Ag1 Cu2 Ni1 (space group P4/mmm, tetragonal) by DFT (r2SCAN) -> density of states within about 0.2 eV of the Fermi energy 0.479 states/eV per atom, average Fermi velocity 5.021 10⁵ m/s, Hill-averaged shear modulus G$_{H}$ 49.58 GPa, Young's modulus E in the Hill approximation 134.5 GPa, elastic stiffness c11 195.5 GPa, elastic stiffness c12 128.8 GPa
Al1 C1 Nb1 P1 (space group P3m1, trigonal) by DFT (PBE) -> density of states within about 0.2 eV of the Fermi energy 0.353 states/eV per atom, average Fermi velocity 5.312 10⁵ m/s
Cu2 Nb1 Ti1 (space group Pmmm, orthorhombic), lattice fixed to that of TiMoCu$_{2}$ by DFT (PBEsol) -> density of states within about 0.2 eV of the Fermi energy 0.843 states/eV per atom, average Fermi velocity 4.197 10⁵ m/s, unscreened plasma energy averaged over polarisation directions 6.572 eV, orientation-averaged ρλ product 6.445 10⁻¹⁶ Ω m²
As1 Nb1 Si1 (space group P4/nmm, tetragonal), (001)-plane biaxial strain: -3.6% by DFT (PBEsol) -> density of states within about 0.2 eV of the Fermi energy 0.188 states/eV per atom, unscreened plasma energy averaged over polarisation directions 2.225 eV, intraband plasma energy for polarisation parallel to the basal plane 2.353 eV, Drude ħω_p (c-axis component) 1.945 eV, orientation-averaged ρλ product 45.72 10⁻¹⁶ Ω m², ab-plane ρ × λ 39.17 10⁻¹⁶ Ω m²
C3 Ta1 Zr2 (space group P$\bar{3}$m1, trigonal) by LDA (VWN) -> density of states within about 0.2 eV of the Fermi energy 0.256 states/eV per atom
fluorite-type titanium(II) hydride by DFT (PBE) -> density of states within about 0.2 eV of the Fermi energy 0.585 states/eV per atom, average Fermi velocity 1.894 10⁵ m/s
yttrium hexaboride (YB$_{6}$) (space group Pm$\bar{3}$m, cubic), (001)-plane biaxial strain: +3% by DFT (PBE) -> density of states within about 0.2 eV of the Fermi energy 0.131 states/eV per atom
HfTaNb2N4 (space group P-6m2) by DFT (LDA) -> density of states within about 0.2 eV of the Fermi energy 0.182 states/eV per atom
Au1 Ge1 La1 (space group P6$_{3}$mc, hexagonal), under biaxial strain of +1.5% in the (0001) plane, other dimensions fixed by DFT (LDA) (remark: doubtful) -> density of states within about 0.2 eV of the Fermi energy 0.132 states/eV per atom
A15 Nb$_{3}$Au, lattice fixed to that of Nb$_{3}$Ga by DFT (PBEsol) -> density of states within about 0.2 eV of the Fermi energy 1.326 states/eV per atom
N2 Ta1 W1 (space group P3m1, trigonal) by vdW-DF-cx -> density of states within about 0.2 eV of the Fermi energy 0.779 states/eV per atom, average Fermi velocity 2.630 10⁵ m/s
C1 Hf1 N2 Ti2 (space group P3m1, trigonal) by DFT (PBE) -> density of states within about 0.2 eV of the Fermi energy 0.357 states/eV per atom
C1 Hf1 Ta1 (space group P3m1, trigonal) by DFT (LDA) -> density of states within about 0.2 eV of the Fermi energy 0.924 states/eV per atom, average Fermi velocity 3.055 10⁵ m/s
α-Zr (space group P63/mmc) by DFT (r2SCAN) -> density of states within about 0.2 eV of the Fermi energy 0.840 states/eV per atom, unscreened plasma energy averaged over polarisation directions 4.032 eV, intraband plasma energy for polarisation parallel to the basal plane 3.907 eV, Drude ħω_p (c-axis component) 4.270 eV, orientation-averaged ρλ product 14.73 10⁻¹⁶ Ω m², ab-plane ρ × λ 16.66 10⁻¹⁶ Ω m²
Ga1 In1 Sb2 (space group P4/mmm, tetragonal) by DFT (PBEsol) -> density of states within about 0.2 eV of the Fermi energy 0.592 states/eV per atom
Ge1 Mg1 Sc1 (space group P6$_{3}$/mmc, hexagonal) by DFT (PBE) -> density of states within about 0.2 eV of the Fermi energy 0.471 states/eV per atom